Simulation summary

(001)-oriented Nb₂Ru surface (I4/mmm), t_film = 4.8 Å / HSE (remark: doubtful: it includes the strain energy of another functional's geometry) / surface energy 3.33 J/m²
(100)-oriented KNa₂VSe₄ surface (I4̄2m), t_film = 3.7 Å / r²SCAN / surface energy 0.27 J/m²
(110)-oriented MgIrCoAl surface (F4̄3m), t_film = 12.6 Å / GGA-PBEsol / surface energy 2.10 J/m²
(110)-oriented RuOsTe₄ surface (P2/m), t_film = 9.6 Å / GGA-PBEsol / surface energy 0.94 J/m²
(001)-oriented SrIr₄Ga₂Ge₄ surface (I4̄2m), t_film = 4.5 Å / HISS (remark: doubtful: it includes the strain energy of another functional's geometry) / surface energy 1.87 J/m²
TaFe2Pt (I-4m2), (100) surface, 7.4 Å film / GGA-PBEsol / surface energy 2.98 J/m²
(110)-oriented chalcopyrite InGaAs₂ surface, t_film = 8.3 Å / GGA-PBEsol / surface energy 0.60 J/m²
Nb4SbSe8 (F-43m), (001) surface, 10.6 Å film / r²SCAN / surface energy 0.26 J/m²
(001)-oriented Hf₂Sb surface (I4/mmm), t_film = 14.2 Å / GGA-PBEsol / surface energy 2.50 J/m²
(112̄0)-oriented AuSn₂Bi surface (R3̄m), t_film = 6.4 Å / PET-OMat-S (machine-learned potential) / surface energy 0.49 J/m²
Ag2PdSn (P-6m2), (11-20) surface, 9.0 Å film / HSE (remark: doubtful: it includes the strain energy of another functional's geometry) / surface energy 0.53 J/m²
Ag2AlTe3 (Cc), (010) surface, 6.6 Å film / HSE (remark: doubtful: it includes the strain energy of another functional's geometry) / surface energy 0.35 J/m²
Rb2RhCo2S4 (Fmmm), (110) surface, 7.4 Å film / r2SCAN+rVV10 (remark: doubtful: it includes the strain energy of another functional's geometry) / surface energy 0.97 J/m²
(110)-oriented SnGe₂Se₂Te surface (Cmc2₁), t_film = 11.4 Å / SCAN (remark: doubtful: it includes the strain energy of another functional's geometry) / surface energy 0.11 J/m²
(101̄0)-oriented Rb₂NaAs surface (P6₃/mmc), t_film = 9.3 Å / r2SCAN+D4 (remark: doubtful: it includes the strain energy of another functional's geometry) / surface energy 0.38 J/m²
(010)-oriented YNiZn₃ surface (P2₁/m), t_film = 4.0 Å / HSE12s (remark: doubtful: it includes the strain energy of another functional's geometry) / surface energy 1.18 J/m²
(112̄0)-oriented Zr₄GeC₂As surface (P6̄m2), t_film = 5.0 Å / LDA (remark: doubtful: it includes the strain energy of another functional's geometry) / surface energy 2.28 J/m²
BaGa3Al (I4mm), (100) surface, 13.6 Å film / r²SCAN / surface energy 0.77 J/m²
(112̄0)-oriented Ca₂TeCl₂ surface (P3̄m1), t_film = 9.0 Å / PET-MAD-S 1.6 (machine-learned potential) / surface energy 0.48 J/m²
V2Se3 (P21/m), (010) surface, 6.5 Å film / PET-OMat-S (machine-learned potential) / surface energy 0.59 J/m²
(110)-oriented CaMg₂Y₃ surface (P4/mmm), t_film = 7.9 Å / r²SCAN / surface energy 0.88 J/m²
Mg2Ga2Al3 (C2/m), (100) surface, 9.5 Å film / PET-OMat-S (machine-learned potential) / surface energy 0.62 J/m²
(010)-oriented YScInN₃ surface (Pmmn), t_film = 4.7 Å / LDA (remark: doubtful: it includes the strain energy of another functional's geometry) / surface energy 1.14 J/m²
(101̄0)-oriented BaPd₂Ga surface (R3̄m), t_film = 7.6 Å / SevenNet-0 (machine-learned potential) / surface energy 0.79 J/m²